First-principles data

We ran RPBE//rev-vdW-DF2 on the reaction 12 Al3Ti(s) + Al(CH3CH(CH2)CH3)3(g) → 12 TiC(s) + 37 Al(s) + 27/2 H2(g) (remark: this method missed its lab check, putting depositions too far uphill) and found that its electronic reaction energy is 5.29 eV, its reaction free energy with each gas at 1 bar (200 °C) is -5.42 eV, its reaction free energy with each gas at 1 bar (300 °C) is -7.00 eV and its reaction free energy with each gas at 1 bar (400 °C) is -8.60 eV.